Computed values

| Compound | Symmetry | System | Method | Remark | Result |
|---|---|---|---|---|---|
| CrZn2Te3 | Imm2 | (010) surface, 6.6 Å film | SevenNet-0 (machine-learned potential) | - | surface energy 0.15 J/m2 |
| TaSnSe4 | P-3m1 | neutral interstitial Sn (Sn_i), 24-atom cell, from the pure elements | SevenNet-0 (machine-learned potential) | doubtful: it includes the strain energy of another functional's geometry | formation energy 0.62 eV |
| CoNiB | Ima2 | Mn substituting for Co, 12.5% Mn | r²SCAN | - | density of states within about 0.4 eV of the Fermi level 0.670 states/eV per atom; spin polarisation near the Fermi level -50.58 %; net spin moment of the cell 14.57 μB; largest spin moment on one atom 3.071 μB |
| zinc germanium dinitride | R3m | (11-20) face, 8.0 Å film | GGA-PBEsol | - | ionization potential 5.52 eV |